{"formula": "KBa3Nb4O12", "sg": "P4/mmm", "xc": "HSE06", "density of states N(E) averaged over approximately E_F ± 0.4 eV [states/eV per atom]": 0.195}
{"formula": "MoPd8", "sg": "I4/mmm", "xc": "PBEsol", "wavenumber of the lowest-lying optical phonon at the Brillouin zone centre (negative if imaginary) [cm-1]": 119.0}
{"formula": "Ba2Ag", "sg": "P-3m1", "case": "(10-10) surface, 8.2 Å film", "xc": "PBEsol", "density of states N(E) averaged over approximately E_F ± 0.2 eV [states/eV per atom]": 1.222}
{"formula": "Zr2TiVC4", "sg": "R3m", "case": "(11-20) slab, film thickness 4.7 Å", "xc": "r2SCAN", "E_vac − E_F [eV]": 3.72}
{"formula": "MoGeSi", "sg": "Fmm2", "xc": "r2SCAN", "lattice constant a [Å]": 4.614, "unit cell dimension b [Å]": 13.85, "c [Å]": 7.997, "mass density [g/cm^3]": 7.671, "mean nearest-neighbor separation [Å]": 2.609, "mean interatomic distance between molybdenum and its 10 nearest neighbouring atoms [Å]": 2.659}
{"formula": "BN (boron nitride)", "sg": "F-43m", "case": "substitutional Pd on the B site (PdB), sublattice concentration 1/27", "xc": "HSE06", "calculated largest energy gap near the Fermi level [eV]": 1.982, "calculated E_LUMO − E_HOMO [eV]": 1.215, "net spin magnetic moment per cell [μ_B]": 2.999, "maximum atom-resolved spin moment [μ_B]": 1.363, "experimental value": "undoped BN (cubic, F-43m): band gap = 6.4 eV"}
{"formula": "Zr4CuGa", "sg": "P4/mcc", "case": "(101) slab, film thickness 4.1 Å", "xc": "HSEsol", "remark": "doubtful: it includes the strain energy of another functional's geometry", "surface energy [J/m^2]": 1.86}
{"formula": "K4Si2As3P", "sg": "Cm", "xc": "r2SCAN", "formation energy [eV atom⁻¹]": -0.59}
{"formula": "RbGeF2Cl", "sg": "P2_1/m", "case": "(010) slab, film thickness 15.0 Å", "xc": "r2SCAN-L", "remark": "doubtful: it includes the strain energy of another functional's geometry", "surface energy [J/m^2]": 0.16}
{"formula": "Co3GaN", "sg": "R-3m", "case": "substitutional O on the N site (ON), sublattice concentration 1/7", "xc": "HSE06", "remark": "doubtful: the cells may be in different spin or electronic states, so their differences needn't come from the stated change", "net spin magnetic moment per cell [μ_B]": 22.09, "maximum atom-resolved spin moment [μ_B]": 1.303}
{"formula": "Zr4RhCu3", "sg": "R-3m", "case": "neutral Cu-on-Zr antisite (8-fold site), 32-atom cell, from the pure elements", "xc": "r2SCAN", "energy of formation [eV]": 0.86}
{"formula": "ilmenite-type ZnTiO3", "sg": "R-3", "case": "Se substituting for Ti, 1 in 8", "xc": "BEEF-vdW", "calculated largest energy gap near the Fermi level [eV]": 2.563, "calculated E_LUMO − E_HOMO [eV]": 2.563, "experimental value": "undoped ZnTiO3 (R-3): band gap = 3.1 eV"}
{"formula": "Al4NP3", "sg": "R3m", "case": "substitutional Si on the P site (SiP) (site 3 of 3), sublattice concentration 1/12", "xc": "PBEsol", "remark": "doubtful: the moment doesn't fit the electron count, so bands are partly filled on this k-mesh", "calculated E_LUMO − E_HOMO [eV]": 0.000}
{"formula": "chalcopyrite zinc tin arsenide", "sg": "I-42d", "xc": "PBEsol+U", "calculated E_LUMO − E_HOMO [eV]": 0.023}
{"formula": "Y3Ag2PdSi2Ge", "sg": "Amm2", "xc": "r2SCAN", "mean atomic volume [Å³ per atom]": 19.8}
{"formula": "LuAlH4F2", "sg": "I4/mmm", "xc": "r2SCAN+D4", "remark": "doubtful: it includes the strain energy of another functional's geometry", "formation energy referenced to the Fm-3m phases of LuAlF6 and LuAlH6 [meV/atom]": 12.89}